Calculated properties

compound; symmetry; functional; scattering efficiency of the strongest Raman line above 50 cm⁻¹ [10⁻⁹ per cm and steradian]; scattering efficiency of all the Raman lines above 50 cm⁻¹, longitudinal ones aside [10⁻⁹ per cm and steradian]; share of the strongest Raman line in the spectrum's area [%]; highest vibration at Γ, without the longitudinal shift [cm⁻¹]
rubidium hexahydroxostannate(IV); R-3; r2SCAN+rVV10; 162.5; 481.4; 34; 3549